Calculated properties

Sc_Hf–In_Hf in monoclinic hafnium oxide [P2_1/c] (charge -1, spin 1/2, about C1 symmetry, nucleus: O with 2 Hf at 2.02 to 2.09 Å and 1 In at 2.10 Å, 2.67 Å from the atom with the most spin) was studied in r2SCAN on HSE06 geometries (remark: a lower, rearranged state exists; in a test radical the isotropic part was over 25% off the all-electron value), where its isotropic ¹⁷O hyperfine coupling a equals -7.30 MHz and its axial ¹⁷O hyperfine coupling b (A∥ = a + 2b) equals -5.69 MHz.
Zr_Si–S_O in quartz (silica) [P3_221] (charge -1, spin 1/2, about C1 symmetry, nucleus: O with 2 Si at 1.61 to 1.62 Å, 3.49 Å from the atom with the most spin) was studied in r2SCAN on HSE06 geometries (remark: in a test radical the isotropic part was over 25% off the all-electron value), where its isotropic ¹⁷O hyperfine coupling a equals -14.9 MHz and its axial ¹⁷O hyperfine coupling b (A∥ = a + 2b) equals -0.97 MHz.
B on Mg's site next to Na on Mg's site in MgO [Fm-3m] (charge +1, spin 1/2, about C1 symmetry, nucleus: O with 4 Mg at 2.02 to 2.15 Å and 1 Na at 2.27 Å, with the most spin) was studied in PBEsol on HSE06 geometries, where its isotropic ¹⁷O hyperfine coupling a equals -17.0 MHz, its axial ¹⁷O hyperfine coupling b (A∥ = a + 2b) equals -73.2 MHz, its quadrupole coupling eQVzz/h of ¹⁷O equals -8.92 MHz and its net spin on the atom (in its Voronoi cell) equals 0.498 electrons.
La on Al's site next to Zr on Al's site in α-Al2O3 [R-3c] (charge -1, spin 1, about C1 symmetry, nucleus: O with 3 Al at 1.82 to 2.02 Å and 1 La at 2.42 Å, 3.35 Å from the atom with the most spin) was studied in DD-PBE0 on HSE06 geometries, where its isotropic ¹⁷O hyperfine coupling a equals -6.16 MHz, its axial ¹⁷O hyperfine coupling b (A∥ = a + 2b) equals -1.54 MHz, its quadrupole coupling eQVzz/h of ¹⁷O equals 3.33 MHz and its net spin on the atom (in its Voronoi cell) equals 0.045 electrons.
Within PBEsol on HSE06 geometries, C on O's site next to Li on Ga's site in β-Ga2O3 [C2/m] (charge +1, spin 1/2, on the Ga site with 6 O at a mean 2.00 Å and the O site with 4 Ga at a mean 2.01 Å, about Cs symmetry, nucleus: O with 3 Ga at 1.83 to 1.88 Å, 2.62 Å from the atom with the most spin) (remark: this charge is never the stable one) is found to have an isotropic ¹⁷O hyperfine coupling a of -28.5 MHz, an axial ¹⁷O hyperfine coupling b (A∥ = a + 2b) of -6.68 MHz, a quadrupole coupling eQVzz/h of ¹⁷O of 5.21 MHz and a net spin on the atom (in its Voronoi cell) of 0.041 electrons.
Within DD-PBE0 on HSE06 geometries, Ta_Hf–Sc_Hf in HZO (HfZrO4) [Pc] (polar orthorhombic phase, Hf and Zr in alternate (001) planes, charge -1, spin 1/2, about C1 symmetry, nucleus: O with 2 Zr at 2.13 to 2.20 Å, 1 Sc at 2.15 Å and 1 Ta at 2.20 Å, 2.2 Å from the atom with the most spin) is found to have an isotropic ¹⁷O hyperfine coupling a of 0.51 MHz, an axial ¹⁷O hyperfine coupling b (A∥ = a + 2b) of -3.58 MHz, a quadrupole coupling eQVzz/h of ¹⁷O of 0.94 MHz and a net spin on the atom (in its Voronoi cell) of 0.036 electrons.
Within HSE, O_i–H_i in cubic yttrium oxide [Ia-3] (charge 0, spin 1/2, about C1 symmetry, nucleus: O with 1 O at 2.23 Å and 4 Y at 2.25 to 2.47 Å, part of the defect and with the most spin) (remark: this charge is never the stable one) is found to have an isotropic ¹⁷O hyperfine coupling a of -53.0 MHz, an axial ¹⁷O hyperfine coupling b (A∥ = a + 2b) of -95.8 MHz, a quadrupole coupling eQVzz/h of ¹⁷O of -11.5 MHz, a field-gradient asymmetry η of 0.09, a net spin on the atom (in its Voronoi cell) of 0.613 electrons and a net s spin on the atom (in its PAW sphere) of 0.011 electrons.
V_O–Ta_Zr in m-zirconia (charge 0, spin 1/2, on the O site with 4 Zr at a mean 2.21 Å, about C1 symmetry, nucleus: O with 1 Ta at 2.04 Å and 2 Zr at 2.07 to 2.15 Å, 2.04 Å from the atom with the most spin) was studied in HSE, where its isotropic ¹⁷O hyperfine coupling a equals 0.87 MHz, its axial ¹⁷O hyperfine coupling b (A∥ = a + 2b) equals -4.65 MHz, its quadrupole coupling eQVzz/h of ¹⁷O equals -1.67 MHz, its field-gradient asymmetry η equals 0.74, its net spin on the atom (in its Voronoi cell) equals 0.052 electrons and its net p spin on the atom (in its PAW sphere) equals 0.012 electrons.
Co_Ti in anatase titanium dioxide (charge -1, spin 2, about Cs symmetry, nucleus: O with 2 Ti at 1.86 to 1.94 Å and 1 Co at 1.99 Å, 1.99 Å from the atom with the most spin, mean of 2 alike) was studied in r2SCAN on HSE06 geometries (remark: in a test radical the isotropic part was over 25% off the all-electron value), where its isotropic ¹⁷O hyperfine coupling a equals -18.1 MHz and its axial ¹⁷O hyperfine coupling b (A∥ = a + 2b) equals -2.88 MHz.
Pt_Zn in zincite (zinc oxide) (charge -1, spin 1/2, about Cs symmetry, nucleus: O with 3 Zn at 1.90 to 2.01 Å and 1 Pt at 2.04 Å, 2.04 Å from the atom with the most spin, mean of 2 alike) was studied in HSE, where its isotropic ¹⁷O hyperfine coupling a equals -6.93 MHz, its axial ¹⁷O hyperfine coupling b (A∥ = a + 2b) equals -6.82 MHz, its quadrupole coupling eQVzz/h of ¹⁷O equals -2.83 MHz, its field-gradient asymmetry η equals 0.49, its net spin on the atom (in its Voronoi cell) equals 0.034 electrons and its net s spin on the atom (in its PAW sphere) equals 0.001 electrons.
Within r2SCAN on HSE06 geometries, V_O–Al_Si in hafnium silicate (HfSiO4) [I4_1/amd] (charge 0, spin 1/2, about Cs symmetry, nucleus: O with 1 Si at 1.65 Å and 2 Hf at 2.15 to 2.24 Å, 3.85 Å from the atom with the most spin) (remark: in a test radical the isotropic part was over 25% off the all-electron value) is found to have an isotropic ¹⁷O hyperfine coupling a of -16.6 MHz and an axial ¹⁷O hyperfine coupling b (A∥ = a + 2b) of -2.43 MHz.
Os on Ge's site in rutile GeO2 [P42/mnm] (charge +1, spin 3/2, about D2h symmetry, nucleus: O with 2 Ge at 1.90 to 1.95 Å and 1 Os at 1.93 Å, 1.93 Å from the atom with the most spin, mean of 4 alike) was studied in r2SCAN on HSE06 geometries (remark: the ground state is unsure; in a test radical the isotropic part was over 25% off the all-electron value), where its isotropic ¹⁷O hyperfine coupling a equals -6.66 MHz and its axial ¹⁷O hyperfine coupling b (A∥ = a + 2b) equals -5.57 MHz.
Si on La's site in hexagonal La2O3 [P-3m1] (charge 0, spin 1/2, about Cs symmetry, nucleus: O with 4 La at 2.33 to 2.44 Å, 2.44 Å from the atom with the most spin, mean of 2 alike) was studied in DD-PBE0 on HSE06 geometries (remark: this charge is never the stable one; probably depends on the cell's size), where its isotropic ¹⁷O hyperfine coupling a equals -2.38 MHz, its axial ¹⁷O hyperfine coupling b (A∥ = a + 2b) equals -4.23 MHz, its quadrupole coupling eQVzz/h of ¹⁷O equals 1.01 MHz and its net spin on the atom (in its Voronoi cell) equals 0.080 electrons.
Pd_Ti in antiferrodistortive strontium titanate (charge -1, spin 1/2, about C1 symmetry, nucleus: O with 1 Ti at 1.88 Å, 1 Pd at 2.01 Å and 4 Sr at 2.67 to 2.86 Å, 2.01 Å from the atom with the most spin) was studied in DD-PBE0 on HSE06 geometries (remark: some of the distortion may be the host's own), where its isotropic ¹⁷O hyperfine coupling a equals -21.0 MHz, its axial ¹⁷O hyperfine coupling b (A∥ = a + 2b) equals -3.52 MHz, its quadrupole coupling eQVzz/h of ¹⁷O equals -4.96 MHz and its net spin on the atom (in its Voronoi cell) equals 0.018 electrons.